DFT results

According to LAK ΔSCF on r²SCAN geometries, an O atom (neighbours Ga at 1.81 Å (which has 4 O), Ga at 1.81 Å (4 O), In at 2.46 Å (5 O); 2.62 Å from the defect) at interstitial H (charge -1; as H on metal; nearest metals In at 1.9 Å, In at 2.0 Å, Ga at 3.2 Å, Ga at 3.3 Å and Ga at 3.4 Å) in amorphous InGaZnO4 (remark: not checked against measurements; a learned potential made the glass; usually not the lowest form at this charge; includes a lasting rearrangement of the glass; without the cell's charged background, about 0.2 eV higher per unit of positive charge) has a core-electron binding energy shift ΔCEBE of O 1s from the O mean in the defect-free film of 0.20 eV.